Calculated properties

With r²SCAN, we obtain for CaTi4S8 (C2/m, #12) a volume of 21.5 Å³ per atom.
Calculations on Li3NdHo2Se6 (C2/m, #12) with r²SCAN yield a volume of 23.6 Å³ per atom.
Calculations on CaPtZnSi2 (I-4m2, #119) with r²SCAN yield a volume of 17.2 Å³ per atom.
Calculations on Ti4TaRu5 (P4/mmm, #123) with r²SCAN yield a volume of 14.7 Å³ per atom.
With r²SCAN, we obtain for Sc4GePSe2 (P2/m) a volume of 20.2 Å³ per atom.
Calculations on Y2CoIrAl (Imm2, #44) with r²SCAN yield a volume of 19.6 Å³ per atom.
Calculations on Rb2UOS3 (Immm) with r2SCAN+rVV10 yield a volume of 26.7 Å³ per atom.
With r2SCAN+U, we obtain for Rb4BiPu3O12 (P-1) a volume of 16.7 Å³ per atom.
With r2SCAN+rVV10, we obtain for Tl3YSb2S6 (C2/m) a volume of 25.6 Å³ per atom.
Calculations on Co6NiPt5 (Immm) with r²SCAN yield a volume of 12.9 Å³ per atom.
Calculations on YSc2Ni (Pnma) with r²SCAN yield a volume of 22.6 Å³ per atom.
With r²SCAN, we obtain for SrYbF5 (C2/c, #15) a volume of 13.3 Å³ per atom.